With rev-vdW-DF2, we obtain for RuOF4* + AlH3* → AlH3F* + RuOF3* on Ru(0001) (remark: this method missed its lab check) an activation energy relative to the separately adsorbed reactants of 0.11 eV.